## zinc-blende GaAs [F-43m], Pt on Ga's site, charge +1, spin 1, about Cs symmetry
r²SCAN on HSE06 geometries results
remark: the ground state is unsure; sensitive to the k-mesh
total spin-up minus spin-down population of the As atoms: 1.09 electrons
total spin-up minus spin-down population of the Ga atoms: 0.33 electrons
total spin-up minus spin-down population of the Pt atoms: 0.59 electrons

## diamond (carbon), (N_C + As_C) complex, Q = +1, S = 1/2, point group ~Cs
r²SCAN on HSE06 geometries results
total spin-up minus spin-down population of the As atoms: 0.00 electrons
total spin-up minus spin-down population of the C atoms: 0.84 electrons
total spin-up minus spin-down population of the N atoms: 0.16 electrons